Computed values

bixbyite In2O3 in Ia-3, Mg on In's site next to Mg on In's site, in its lowest form at each charge; DD-r2SCAN (remark: the pair may not be bound; not checked against measurements); relaxation volume (charge -2, Fermi level at the valence band top) -6.2 Å³; relaxation volume (charge -2, Fermi level at the conduction band bottom) -17.6 Å³; slope of the formation energy with tensile biaxial strain in the (001) plane (charge -2, Fermi level at the valence band top, minimum over orientations) 69 meV/%; slope of the formation energy with tensile biaxial strain in the (001) plane (charge -2, Fermi level at the valence band top, maximum over orientations) 74 meV/%; slope of the formation energy with tensile strain under uniaxial stress along [110] (charge -2, Fermi level at the valence band top, minimum over orientations) 17 meV/%; slope of the formation energy with tensile strain under uniaxial stress along [110] (charge -2, Fermi level at the valence band top, maximum over orientations) 32 meV/%
hydrogen-covered AlN(0001), reaction N2H4(g) + H* → N2H3* + H2(g) (exchange with a surface group; the molecule's H atom bonds to the surface group's H atom, and the rest of the molecule stays on the surface) at a surface Al atom, H on three top atoms in four, 1.00 nm² cell; RPBE//r2SCAN+rVV10 (remark: not checked against measurements; other bonds change too); reverse barrier (from the adsorbed products) 0.61 eV